Simulation summary

- amorphous InGaZnO_x (In/Ga/Zn molar ratio 1/3/6), 21 Ga atoms, quenched structure 6, no defects: HSE06 on r2SCAN geometries (remark: such values missed their lab check; a learned potential made the glass) mean absolute ⁷¹Ga quadrupolar coupling constant C_Q over all sites 19.2 MHz, mean absolute ⁷¹Ga C_Q of the 19 GaO4 sites 19.6 MHz